First-principles data

Ti<sub>3</sub>Ni<sub>2</sub>Pt<sub>2</sub>Bi<sub>4</sub> [C2]; HSE06; average distance between Pt and its 7 nearest neighbours: 2.685 Å; average distance between Ni and its 7 nearest neighbours: 2.591 Å